Calculated properties

Within HISS, H interstitial defect in amorphous InGaZnO4, cooling rate = 3 K/ps (E_F at CBM, ½H2 as reference state, 168-atom structure no. 6) (remark: a learned potential made the glass; the activation energy is too high, to judge by measurements) is found to have a sum of the lowest formation energy and the long-range migration barrier, charge +1 of 0.66 eV.